Simulation summary

polar orthorhombic (Pca21) ZrO2 with Si on 6.25% of the cation sites, on a (111) polar-phase template at +1% epitaxial strain, in its own energetically favored orientation, one Zr30Si2O64 quasirandom configuration
functional: r2SCAN+rVV10
remark: not checked against measurements; the polar phase is strongly distorted; the best-oriented polar phase is strongly distorted
total energy difference with respect to the Pca2_1 ferroelectric film: 0.0 meV per formula unit

antipolar orthorhombic (Pbca) ZrO2 with Ba on 3.12% of the cation sites and compensating vacancies on 1.56% of the O sites, clamped to the polar phase's (111) plane at +2% biaxial strain, in its own lowest orientation, one quasi-random Zr31BaO63 cell
functional: LDA
remark: not checked against measurements
total energy difference with respect to the Pca2_1 ferroelectric film: -0.9 meV per formula unit

Ti-doped tetragonal ZrO2 (P42/nmc) with 6.25% of the cation sites substituted, on a (111) polar-phase template at -2% epitaxial strain, in its own energetically favored orientation, one Zr30Ti2O64 quasirandom configuration
functional: r2SCAN+rVV10
remark: this method missed its lab check
total energy difference with respect to the Pca2_1 ferroelectric film: -5.3 meV per formula unit

m-phase ZrO2 with P21/c symmetry, epitaxially strained to the (001) plane of the polar phase at -3% biaxial strain, in its own lowest-energy orientation
functional: PBEsol
remark: not checked against measurements
total energy difference with respect to the Pca2_1 ferroelectric film: -42.8 meV per formula unit

polar orthorhombic (Pca21) ZrO2 with Sc on 6.25% of the cation sites and compensating vacancies on 1.56% of the O sites, clamped to the polar phase's (111) plane at -2% biaxial strain, in its own lowest orientation, one quasi-random Zr30Sc2O63 cell
functional: r2SCAN+rVV10
remark: not checked against measurements
total energy difference with respect to the Pca2_1 ferroelectric film: -1.1 meV per formula unit

antipolar orthorhombic (Pbca) Hf0.5Zr0.5O2 doped with 6.25 cat.% Al, charge-compensated by oxygen vacancies on 1.56% of the O sites, on a (111) polar-phase template at -2% epitaxial strain, in its own energetically favored orientation, one Hf15Zr15Al2O63 quasirandom configuration
functional: HSE06 on r2SCAN+rVV10 geometries
remark: not checked against measurements; the polar phase is strongly distorted
total energy difference with respect to the Pca2_1 ferroelectric film: 20.5 meV per formula unit

antipolar orthorhombic (Pbca) ZrO2 doped with 3.12 cat.% Sr, charge-compensated by oxygen vacancies on 1.56% of the O sites, on a (111) polar-phase template at -3% epitaxial strain, in its own energetically favored orientation, one Zr31SrO63 quasirandom configuration
functional: r2SCAN
remark: not checked against measurements
total energy difference with respect to the Pca2_1 ferroelectric film: -23.9 meV per formula unit

tetragonal HfO2 (P42/nmc), epitaxially strained to the (111) plane of the polar phase at 0% biaxial strain, in its own lowest-energy orientation
functional: LDA
remark: the same calculation in r2SCAN+rVV10 missed its lab check
total energy difference with respect to the Pca2_1 ferroelectric film: 69.6 meV per formula unit